{"compound": "VSi", "space_group": "Amm2, orthorhombic", "method": "PBE+D2", "mean density of states in a window of roughly ±0.4 eV centred on E_F [states/eV per atom]": 0.635}
{"compound": "ordered Si3.5Ge1.5C2", "space_group": "Cm, monoclinic", "method": "vdW-DF-cx", "mean density of states in a window of roughly ±0.4 eV centred on E_F [states/eV per atom]": 0.125}
{"compound": "WTa3C4", "space_group": "P2/m, monoclinic", "method": "r²SCAN", "mean density of states in a window of roughly ±0.4 eV centred on E_F [states/eV per atom]": 0.325, "energy relative to the C2/m ordering with 46% unlike pairs [meV per atom]": 9.233}
{"compound": "Mo3ReS5Se3", "space_group": "Pm", "method": "PBE+D3(BJ)", "mean density of states in a window of roughly ±0.4 eV centred on E_F [states/eV per atom]": 0.261}